With HISS, we obtain for oxygen vacancy near the a-ZrO2/a-Al2O3 interface (d = 5.2 Å from interface 2 into a-Al2O3, local coordination 3 × Al) (remark: one site in one model; a lower structure may be missing; the same calculation in HSE06 missed its lab check) an E(+2/0) − E_V, with E_V of amorphous ZrO2 of 4.45 eV.